When hexagonal silver bifluoride (AgHF2) in #194 is calculated with HSE06 hybrid DFT, the theoretical smallest valence-to-conduction band gap at the same k-point is 3.726 eV, the hole effective mass (harmonic mean over directions) is 5.151 m_e, the Voigt–Reuss–Hill shear modulus is 5.56 GPa, the E_VRH is 15.90 GPa, the elastic constant C11 is 42.39 GPa and the elastic constant C12 is 30.82 GPa.
When monoclinic ordered In0.5Ga0.5B2As3 in #8 is calculated with PBE0, the theoretical smallest valence-to-conduction band gap at the same k-point is 1.817 eV.
When an ultrathin sheet of tin monoxide (SnO) is calculated with HSE06 hybrid DFT, the theoretical smallest valence-to-conduction band gap at the same k-point is 4.200 eV.
When C14H14N4O4 in P-1 (at 4 GPa) is calculated with RS-DDH, the theoretical smallest valence-to-conduction band gap at the same k-point is 4.079 eV.
When RbNbCl6 in C2/m (on the lattice of RbVCl6) is calculated with HSE06 hybrid DFT, the theoretical smallest valence-to-conduction band gap at the same k-point is 3.415 eV.
When monoclinic Se2Br in #12 (lattice fixed to that of Se2Cl) is calculated with B1WC, the theoretical smallest valence-to-conduction band gap at the same k-point is 1.633 eV.
When C17H22B10 in P-1 (at 1.5 GPa) is calculated with DD-RSH-CAM, the theoretical smallest valence-to-conduction band gap at the same k-point is 3.619 eV.
When trigonal Cd2Mg4S5Se in #156 ([11-20], [0001] shear strain component = +3%) is calculated with PBE0, the theoretical smallest valence-to-conduction band gap at the same k-point is 2.973 eV.